First-principles data

Formula	Symmetry	System	Method	Remark	Log10 of the equilibrium pairing constant (the pairs' concentration over the product of the lone atoms', all per host atom, in dilute solution at 100 °C)	Log10 of the equilibrium pairing constant (the pairs' concentration over the product of the lone atoms', all per host atom, in dilute solution at 400 °C)
Mo (molybdenum)	Im-3m	C-N interstitial pair, supercell, N_sites = 108	RPBE on rescaled r2SCAN geometries	not checked against measurements; the interaction reaches far, so further shells and periodic images may matter; only an order of magnitude, with no vibrational entropy	5.2	3.2
Ru (ruthenium)	P63/mmc	Si-Cl complex (substitutional Si and off-center substitutional Cl on two Ru sites), supercell, N_sites = 96	DFT-r2SCAN	not checked against measurements; may include binding to the vacancy beside Cl; the interaction reaches far, so further shells and periodic images may matter; only an order of magnitude, with no vibrational entropy	4.8	3.0
Cu (copper)	Fm-3m	Ag_Cu + B_i defect complex, supercell, N_sites = 108	PBEsol on rescaled r2SCAN geometries	not checked against measurements; the lone B has another site of nearly the same energy; only an order of magnitude, with no vibrational entropy	2.3	1.8